{"formula": "regular Hf atom (as a self-trapping site) near the interface of HfO2/nitrided SiO2 on Si(001)", "case": "0.5 Å into the amorphous SiO2 from interface 3, the second interface of SiO2 with HfO2, at a site bonded to 2 N + 3 O, Fermi level at the VBM of Si", "xc": "r2SCAN meta-GGA", "remark": "one site in one model; not checked against measurements", "E_f(0) vs. as-built neutral site [eV]": 0.00}